First-principles data

Within HSE, interstitial Si near the interface of SiO2 on Si(001) (model 3) (2.3 Å into the amorphous SiO2 from interface 1, bonded to 2 O + 2 Si at charge +2, bonded to 3 Si at charge -2, Fermi level at the VBM of Si, against Si) (remark: one site in one model; its depth differs with its charge; not checked against measurements) is found to have a formation energy of the -1 charge state of 2.98 eV and a formation energy of the -2 charge state of 5.25 eV.
Within r²SCAN ΔSCF on r²SCAN+rVV10 geometries, an F atom (in F2Ge; bonded to Ge; one of 2 alike) of the adsorbed product of the step O-H* + O-GeF3* → (O)2GeF2* + HF (earlier: GeF4 binds at O-H and loses F as HF) on amorphous SiO<sub>2</sub> with 4.1 OH groups/nm² (areal coverage of 0.69 per square nanometer) (remark: its lab check passed, but had no case like this; one small patch, and a learned potential made the glass; the surface is metastable, as it has a lower form; the product may have lower forms) is found to have an E<sub>B</sub>(F 1s) (adsorbate-free surface E<sub>vac</sub> = 0, calibrated to one experimental line) of 692.76 eV.